{"formula": "amorphous SiO2 containing one OH for every six silicon atoms (simulated as Si36O75H6)", "case": "one triplet O2 molecule, lowest-energy solute site in one amorphous cell, centred 3.2 Å from the nearest atom of the solute-free host, minimum solute–host separation r(O–O) = 3.13 Å", "xc": "r²SCAN+rVV10", "remark": "not checked against measurements; the glass is a bond-switching model; the search can miss sites where the gas takes an electron or reacts", "solution energy (relative to the free gas, negative if bound) [eV]": -0.33, "ZPE correction to E_sol [eV]": 0.02}
{"formula": "anatase TiO2 with 2 Er for Ti and 1 O vacancy in 8 formula units", "case": "lowest arrangement found, stress-free, space group P1, the ideal anatase cell's axes a ≤ b, single domain at 0 K and fixed strain", "xc": "DFT-PBEsol", "remark": "the same calculation in r2SCAN+rVV10 missed its lab check; the anatase cell is probably only metastable; the anatase cell is partly reconstructed", "Tr(ε_static)/3": 21.5, "static relative permittivity along the a axis": 17.7, "static dielectric constant along b": 25.7, "static permittivity parallel to the c axis": 21.0}
{"formula": "silicon carbodiimide nitride (Si2CN4)", "sg": "No. 41", "case": "Mg_i", "xc": "G₀W₀@r²SCAN + r²SCAN relaxation energies", "remark": "a lower state may be missing; the carriers may be the host's own; the host's gap may be too narrow; not converged with the cell's size; not checked against measurements", "(+1/+2) defect level above the top of the valence band [eV]": 4.00}
{"formula": "(2×2)-O/Ru(0001) (0.25 ML, hcp hollow)", "case": "surface O atom (bonded to 2 Ru, and to Hf of the adsorbate; 0.5 Å above the adsorbate-free surface's top heavy atom) beside intact adsorbed HfBr4, at a coverage of 0.99/nm²", "xc": "PBEsol ΔSCF on r²SCAN+rVV10 geometries", "remark": "its lab check passed, but had no case like this; partly dissociated, with a bond stretched by over 18%; a bond of the surface opens", "O 1s binding energy (referenced to the Fermi level, calibrated to one measured line) [eV]": 530.24}
{"formula": "zinc-blende Ge0.5Si0.5", "case": "Hf_Si, ordered host, defect in charge state 0", "xc": "hybrid DFT (HSE06)", "remark": "from a small supercell, whose images affect the defect strongly", "Hf–Ge distance to the 4 nearest Ge neighbors [Å]": 2.59, "radial force constant kr between Hf and each of its 4 nearest Ge neighbours [eV/Å²]": 9.3}
{"formula": "H-terminated Si(110) (apart from the reaction site)", "case": "band of the bend of H bonded to two Si (one mode per cell) at the reacting site after the step SiH2Cl* → SiH* + HCl(g) (at two bonded surface atoms (Si-SiH2Cl and Si-H)), 1.3 nm² surface cell", "xc": "rev-vdW-DF2", "remark": "the product may have lower forms", "harmonic frequency [1/cm]": 650}
{"formula": "Al(N(CH3)2)Br adsorbed on Al/Sc-terminated Al3Sc(111)", "xc": "rev-vdW-DF2", "nearest-neighbor distance from adsorbate Al to surface Al [Å]": 2.66, "shortest Al–Sc bond length between adsorbate and surface [Å]": 2.85, "shortest N–Sc bond length between adsorbate and surface [Å]": 2.35, "length of the Al–Br bond in the adsorbed state [Å]": 2.29, "length of the Al–N bond in the adsorbed state [Å]": 1.90, "length of the C–N bond in the adsorbed state [Å]": 1.48}
{"formula": "amorphous In-Ga-Zn-O (In:Ga:Zn = 3:1:2)", "case": "O atom (bonded to 3 In and 1 Zn; 3.24 Å from the defect) at interstitial H (charge -1; as H on metal; nearest metals In at 1.7 Å, Ga at 1.9 Å, Zn at 2.9 Å, Ga at 3.0 Å and Ga at 3.2 Å)", "xc": "HSE06 on r²SCAN geometries", "remark": "such values missed their lab check; a learned potential made the glass; usually not the lowest form at this charge", "¹⁷O quadrupole coupling C_Q (eQV_zz/h) [MHz]": -1.81}
{"formula": "gas-phase ion-pair formation e⁻ + MoMeF3 → MoF3⁻ + CH3⁺ + e⁻", "xc": "ωB97M-V//ωB97X-D3(BJ)", "remark": "not checked against measurements; a ground state's spin is unsure", "0 K thermochemical limit for the reaction [eV]": 10.80}
{"formula": "epitaxial Ti lattice-matched in-plane to TiN(111), with a full layer of O at the positions of the next N atoms", "case": "2 atomic layers", "xc": "r²SCAN+rVV10", "remark": "an idealized termination", "work function, φ [eV]": 3.95, "closest film–substrate contact to O, first film layer [Å]": 2.17, "average Bader charge of the first-layer atoms [e]": 0.72, "size of the outermost atomic layer's Hirshfeld spin moment, per atom [μ_B]": 1.50, "d-band center (εd) of the topmost layer relative to EF [eV]": 1.16}
{"formula": "gas-phase dissociative electron attachment e⁻ + InH2Ph → InHPh⁻ + H", "xc": "ωB97M-V//ωB97X-D3(BJ)", "remark": "not checked against measurements", "0 K thermochemical limit for the reaction [eV]": 1.49}
{"formula": "amorphous InGaZnO4 cooled from the melt at 3 K/ps", "case": "O atom (bonded to 4 In; to 4 In and 1 Zn without the defect; 2.61 Å from the defect) at an O vacancy holding one H (charge +1; as H on metal; the missing O was bonded to 2 In and 1 Ga; nearest metals Ga at 1.9 Å, In at 2.0 Å, In at 2.4 Å, Ga at 3.3 Å and Zn at 3.4 Å)", "xc": "DFT (r2SCAN)", "remark": "such values missed their lab check; a learned potential made the glass", "¹⁷O quadrupole coupling C_Q (eQV_zz/h) [MHz]": 3.01, "η (EFG)": 0.60}